DFT results

According to HSE06, InMgIO<sub>6</sub> [P4<sub>2</sub>nm] has a calculated bandgap energy of 2.96 eV.
At the DD-r2SCANH with spin-orbit coupling level, Mo<sub>2</sub>GaRbO<sub>8</sub> [P-3m1] shows a calculated bandgap energy of 7.39 eV.
According to PBEsol, cubic Laves phase Au<sub>2</sub>Na has a calculated bandgap energy of 0.00 eV.
According to rev-vdW-DF2, SrTl<sub>2</sub>XeSe<sub>2</sub> [R-3m] has a calculated bandgap energy of 1.70 eV.
According to DD-RSH-CAM with spin-orbit coupling, chalcopyrite copper aluminum disulfide has a calculated bandgap energy of 3.94 eV. Measurements on it find a band gap of 3.49 eV (chalcopyrite, direct).
At the r2SCAN level, Pd<sub>2</sub>Y<sub>2</sub>O<sub>7</sub> [Fd-3m] shows a calculated bandgap energy of 1.33 eV.
According to DD-r2SCANH with spin-orbit coupling, ordered Sr<sub>0.25</sub>Ca<sub>0.75</sub>O [I4/mmm] has a calculated bandgap energy of 6.44 eV.
According to r2SCAN+rVV10, Mg<sub>2</sub>BaSb<sub>2</sub> [P-3m1] has a calculated bandgap energy of 1.16 eV.